La2Pd6Si (space group Immm), (011) surface; RPBE; adsorption energy of whole CO2 in RPBE: -0.50 eV
CoIrB4 (space group Pmm2, #25), (1 1 0) facet; RPBE; adsorption energy of whole CO2 in RPBE: -0.40 eV
perovskite InCrO3, (1 2 1) facet; RPBE; adsorption energy of whole CO2 in RPBE: -0.08 eV
La2CoO4 (space group I4/mmm, #139), (1 0 3) facet; RPBE; adsorption energy of whole CO2 in RPBE: -0.55 eV